Simulation summary

formula; space group; theory; remark; ΔE_mix vs. Fm-3m Ba2ZrSnO6 and Fm-3m Pb2ZrSnO6 [meV/atom]
BaO6PbSnZr; F-43m; SevenNet-l3i5 (machine-learned potential); doubtful: the cell and its end members may not have kept one structure; 2.515